* (100) Ca3InO surface [Pm-3m]: RPBE (remark: on the Ca2O side of (100), with the saddle 0.22 eV below the gas) RPBE activation energy for H2O dissociation from the gas phase 0.00 eV
* Hf2BeB3 [Pmm2]: DFT-r2SCAN magnetic moment per atom 0.00 μB per atom